Simulation summary

compound & case & method & remark & electronic reaction energy ΔEr [eV] & reaction free energy at 200 °C with each gas at 1 bar [eV] & reaction free energy at 300 °C with each gas at 1 bar [eV] & reaction free energy at 400 °C with each gas at 1 bar [eV] \\
\hline
reaction Co(Me-amd)2(g) → Co(s) + 2 CH3NC(CH3)NCH2(g) + H2(g) & Me-amd: N,N'-dimethylacetamidinate & optB88-vdW//rev-vdW-DF2 & this method missed its lab check, putting depositions too far uphill & 1.69 & 0.12 & -0.14 & -0.40 \\
the reaction TiCpCl3(g) + 10 SiHCl3(g) → TiSi2(s) + 7 SiCl4(g) + SiCl2(g) + 5/2 C2H4(g) + H2(g) + 3 HCl(g) & - & RPBE//rev-vdW-DF2 & this method missed its lab check, putting depositions too far uphill & 4.48 & 2.77 & 2.40 & 2.03 \\
reaction MoO2Cl2(g) + 3/2 Si2H6(g) → Mo(s) + SiCl2(g) + 2 SiO(g) + 9/2 H2(g) & - & RPBE//rev-vdW-DF2 & this method missed its lab check, putting depositions too far uphill & 3.19 & -0.01 & -0.62 & -1.23 \\
reaction Rh(C2H4)2Cp(g) + 15/2 HCHO(g) → Rh(s) + 2 C2H4(g) + 15/2 CO(g) + 5 CH4(g) & - & RPBE//rev-vdW-DF2 & this method missed its lab check, putting depositions too far uphill & -3.88 & -8.21 & -9.06 & -9.90 \\
reaction Ir(CH2CHCHCH2)Cp(g) + 121/12 O2(g) → Ir(s) + 9 CO2(g) + 10/3 H2(g) + 13/6 H2O(g) & - & rev-vdW-DF2 & this method missed its lab check, putting depositions too far uphill & -42.47 & -44.50 & -44.87 & -45.25 \\
reaction 5 PtSi(s) + Pt(PF3)4(g) → 2 Pt2Si(s) + 2 PtP2(s) + 3 SiF4(g) & - & RPBE//rev-vdW-DF2 & this method missed its lab check, putting depositions too far uphill & -9.52 & -10.53 & -10.71 & -10.89 \\
reaction 2 Ru(dmbd)(CO)3(g) + Si3H8(g) → Ru2Si3(s) + 6 C2H2(g) + 6 CO(g) + 8 H2(g) & dmbd: 2,3-dimethylbutadiene & r2SCAN+rVV10//rev-vdW-DF2 & this method missed its lab check, putting depositions too far uphill & 18.72 & 5.81 & 3.51 & 1.21 \\
reaction 8/3 MoSi2(s) + Mo(C6H6)2(g) → 11/3 MoC(s) + 16/3 SiC(s) + 3 CH4(g) & - & optB88-vdW//rev-vdW-DF2 & this method missed its lab check, putting depositions too far uphill & -6.73 & -8.04 & -8.23 & -8.42 \\
reaction Ru(MeCp)2(g) + 31 O3(g) → Ru(s) + 12 CO2(g) + 31 O2(g) + 7 H2O(g) & - & RPBE//rev-vdW-DF2 & this method missed its lab check, putting depositions too far uphill & -109.16 & -121.06 & -123.67 & -126.20 \\
reaction 3 Rh(CH2CHCH2)3(g) + 4 SiH3N(CH3)2(g) → Rh3Si4(s) + 9 CH3CHCH2(g) + 4 CH3NCH2(g) + 7/2 H2(g) & - & r2SCAN+rVV10//rev-vdW-DF2 & this method missed its lab check, putting depositions too far uphill & -5.30 & -12.68 & -14.14 & -15.60 \\
the reaction 23 Mo(s) + Mo(CH2CHCHCH2)3(g) → 12 Mo2C(s) + 9 H2(g) & - & optB88-vdW//rev-vdW-DF2 & this method missed its lab check, putting depositions too far uphill & -7.61 & -14.26 & -15.19 & -16.16 \\
the reaction 4 IrF6(g) + 11 SiH3CH3(g) → Ir4Si5(s) + 6 SiF4(g) + 11 H2(g) + 11 CH4(g) & - & RPBE//rev-vdW-DF2 & this method missed its lab check, putting depositions too far uphill & -61.05 & -66.83 & -68.06 & -69.30 \\
reaction Mo(N(CH3)2)4(g) + 2/3 Si3H8(g) → MoSi2(s) + 4 CH3NCH2(g) + 14/3 H2(g) & - & RPBE//rev-vdW-DF2 & this method missed its lab check, putting depositions too far uphill & 0.81 & -4.29 & -5.19 & -6.10 \\
reaction 2 Al(CH3CH(CH2)CH3)3(g) + Cu(acac)2(g) → CuAl2(s) + 2 Hacac(g) + 6 CH3C(CH2)CH3(g) + 2 H2(g) & Hacac: acetylacetone (enol), acac: acetylacetonate & r2SCAN+rVV10//rev-vdW-DF2 & this method missed its lab check, putting depositions too far uphill & 3.17 & -2.64 & -3.70 & -4.75 \\
the reaction TaI5(g) + 13/8 Si2H6(g) → TaSi2(s) + 5/4 SiI4(g) + 39/8 H2(g) & - & RPBE//rev-vdW-DF2 & this method missed its lab check, putting depositions too far uphill & -1.29 & -3.06 & -3.39 & -3.72 \\
reaction Ru(Me-amd)2(CO)2(g) + 6 AlH3(N(CH3)3)(g) → RuAl6(s) + 6 N(CH3)3(g) + 2 CH3CHNCH3(g) + CH3NCH2(g) + 2 CO(g) + 7 H2(g) + NH3(g) & Me-amd: N,N'-dimethylacetamidinate & rev-vdW-DF2 & this method missed its lab check, putting depositions too far uphill & 0.27 & -7.46 & -8.99 & -10.53 \\
reaction Ru(acac)2(CO)2(g) + AlCl3(g) + 5/2 H2(g) → RuAl(s) + 2 CH3CCC(CH3)O(g) + 2 CO(g) + 3 HCl(g) + 2 H2O(g) & acac: acetylacetonate & RPBE//rev-vdW-DF2 & this method missed its lab check, putting depositions too far uphill & 6.37 & 2.33 & 1.52 & 0.72 \\
the reaction 1.321 MoSi2(s) + MoCl5(g) → 0.4643 Mo5Si3(s) + 5/4 SiCl4(g) & - & RPBE//rev-vdW-DF2 & this method missed its lab check, putting depositions too far uphill & -2.53 & -2.60 & -2.62 & -2.63 \\
the reaction Ru(acac)2(CO)2(g) + 3/2 SiH3Cl(g) → RuSi(s) + 4/5 CH2CCCCH2(g) + 1/2 SiHCl3(g) + 2 CH3CHO(g) + 4 CO(g) + 17/5 H2(g) & acac: acetylacetonate & optB88-vdW//rev-vdW-DF2 & this method missed its lab check, putting depositions too far uphill & 7.72 & 0.97 & -0.25 & -1.46 \\
reaction 3 Ir(acac)(CO)2(g) + 5/3 Si3H8(g) → Ir3Si5(s) + 3 CH3C(O)CHCCH2(g) + 3/2 CO2(g) + 9/2 CO(g) + 20/3 H2(g) + 3/2 H2O(g) & acac: acetylacetonate & rev-vdW-DF2 & this method missed its lab check, putting depositions too far uphill & 1.89 & -6.76 & -8.36 & -9.98 \\
reaction TiCpCl3(g) + 5/2 [AlI3]2(g) + 15/2 H2(g) → Al3Ti(s) + AlCp(g) + AlCl3(g) + 15 HI(g) & - & RPBE//rev-vdW-DF2 & this method missed its lab check, putting depositions too far uphill & 15.65 & 10.76 & 9.87 & 9.00 \\
reaction Pt(acac)2(g) + 2 SiH3Cl(g) → PtSi(s) + 2 CH3C(O)CHCCH2(g) + SiCl2(g) + 2 H2(g) + 2 H2O(g) & acac: acetylacetonate & rev-vdW-DF2 & this method missed its lab check, putting depositions too far uphill & 2.10 & -1.23 & -1.87 & -2.51 \\
the reaction 33/2 Mo(s) + MoHCp(CO)3(g) → 8 Mo2C(s) + 3/2 MoO2(s) + 3 H2(g) & - & rev-vdW-DF2 & this method missed its lab check, putting depositions too far uphill & -9.75 & -10.88 & -10.96 & -11.05 \\
reaction of gaseous Ni(CH₂CHCH₂)₂ with 2 SiH₂I₂(g) to give solid NiSi₂, 3 C₂H₂(g), 4 H₂(g) and 2 I2(g) & - & rev-vdW-DF2 & this method missed its lab check, putting depositions too far uphill & 7.47 & 3.14 & 2.38 & 1.61 \\
reaction Co(acac)3(g) + 2 SiHCl3(g) + 3/2 H2(g) → CoSi(s) + SiCl4(g) + 6 C2H4(g) + 3 CO2(g) + 2 HCl(g) & acac: acetylacetonate & RPBE//rev-vdW-DF2 & this method missed its lab check, putting depositions too far uphill & 1.89 & -4.03 & -5.19 & -6.33 \\
reaction 3 CuAl2(s) + Al(CH3)3(g) → Al4C3(s) + 3 CuAl(s) + 9/2 H2(g) & - & RPBE//rev-vdW-DF2 & this method missed its lab check, putting depositions too far uphill & 1.31 & -0.74 & -1.00 & -1.27 \\
reaction Co(iPr-dad)2(g) + 2 SiH4(g) → CoSi2(s) + 2 CH3CN(g) + 6 C2H2(g) + 8 H2(g) + 2 NH3(g) & iPr-dad: 1,4-diisopropyl-1,4-diazabutadiene & rev-vdW-DF2 & this method missed its lab check, putting depositions too far uphill & 16.01 & 3.72 & 1.53 & -0.68 \\
reaction Mo(s) + MoO2Cl2(g) → MoCl2(s) + MoO2(s) & - & r2SCAN+rVV10//rev-vdW-DF2 & this method missed its lab check, putting depositions too far uphill & -2.87 & -1.68 & -1.44 & -1.21 \\
reaction 5 TaF5(g) + 25/4 N2H4(g) → Ta5N6(s) + 13/4 N2(g) + 25 HF(g) & - & rev-vdW-DF2 & this method missed its lab check, putting depositions too far uphill & 11.26 & -0.29 & -2.39 & -4.53 \\